[HSE06 ΔSCF on r2SCAN geometries] α-aluminum oxide (R-3c, rhombohedral), C in an interstitial position, charge +4, atom: Al with 5 O at 1.70 to 2.01 Å and 1 C at 2.18 Å, 2.2 Å from the defect (remark: such values missed their lab check, which had only other elements; metastable, as the same atoms form a lower defect): Al 2p BE shift vs. pristine crystal = 2.27 eV
[HSE06 ΔSCF on r2SCAN geometries] aluminum nitride, Cl substituting for N, charge +2, atom: Al with 3 N at 1.82 to 1.83 Å and 1 Cl at 2.29 Å, 2.3 Å from the defect (remark: such values missed their lab check, which had only other elements): Al 2p BE shift vs. pristine crystal = 1.58 eV
[PBEsol ΔSCF on HSE06 geometries] Al2O3-covered Al0.25Ga0.75N(0001), Al atom (bonded to 4 O at 1.73 to 1.80 Å; 4.6 Å into the amorphous Al2O3 from the interface at the Ga face (0001) of Al0.25Ga0.75N) in a stack (remark: atoms' shifts narrowly missed their lab check; one small model of the interface; the glass has partly ordered; the frozen core made Al's shifts 12% off in test molecules; includes this model's interface dipole): Al 2p CLS vs. mean BE inside Al0.25Ga0.75N = 1.16 eV, initial-state ΔBE(Al 2p) vs. mean line in the Al0.25Ga0.75N interior = 0.38 eV, final-state contribution to the Al 2p core-level shift relative to the mean line inside the Al0.25Ga0.75N = 0.78 eV
[PBEsol ΔSCF on HSE06 geometries] epitaxial Al0.25Ga0.75N constrained to the in-plane lattice of its GaN(0001) substrate, Al atom (bonded to 3 N at 1.88 to 1.89 Å; 1.9 Å from the defect's centre; 1.0 Å into the Al0.25Ga0.75N from the interface at the N face (000-1) of GaN) at an N vacancy (charge 0; spin moment 1 μB; 0.9 Å into the GaN from the interface at the N face (000-1) of GaN) in a stack (remark: atoms' shifts narrowly missed their lab check; one small model of the interface; the alloy is an ordered stand-in; the mean of any spin-split line; includes a move of the unpaired electrons, which photoemission may not show; the frozen core made Al's shifts 12% off in test molecules): Al 2p core-level shift (CLS) referenced to the same atom in the defect-free cell = 0.09 eV